Computed values

According to PBEsol+D3(BJ), the (110) facet of SrB6 (strontium hexaboride) [No. 221] (8.9 Å film) has an electron work function of 4.86 eV. As measured, SrB6 (Pm-3m) has a work function of 2.67 eV (thermionic emitter).
At the r²SCAN+SOC level, a cubic Rb3Bi(110) slab [No. 225] (12.6 Å film) (remark: doubtful) shows an electron work function of 2.24 eV.
According to r²SCAN, a MgNi2Al(110) slab [No. 123] (8.1 Å film) has an electron work function of 4.35 eV.
According to r²SCAN, a Ti2Sn(001) slab [No. 62] (4.3 Å film) has an electron work function of 4.04 eV.
According to r²SCAN+D3(BJ)-ATM, a V5Mo4(110) slab [No. 139] (19.3 Å film) has an electron work function of 4.75 eV.
According to rev-vdW-DF2, a sheet of WReO6 [Amm2] (2 layers) (remark: doubtful) has an electron work function of 6.02 eV.
At the r²SCAN level, a TiAgZnIn(110) slab [No. 99] (4.2 Å film) shows an electron work function of 4.20 eV.
According to r²SCAN, a TaIr(001) slab [No. 51] (14.4 Å film) has an electron work function of 4.51 eV.
At the PBEsol level, a (101) thin film of Mg5Zr4 (about 8 Å thick ({103} on the underlying tetragonal axes)) shows an electron work function of 3.67 eV.
According to r²SCAN+SOC, a Sr2Ca2Mg(110) slab [No. 139] (5.9 Å film) has an electron work function of 2.62 eV.
According to HSE06, an Y2FeC2(001) slab [No. 12] (5.6 Å film) (remark: doubtful) has an electron work function of 2.38 eV.
According to HSE06, a MnNi3(0001) slab [No. 194] (6.1 Å film) (remark: doubtful) has an electron work function of 4.20 eV.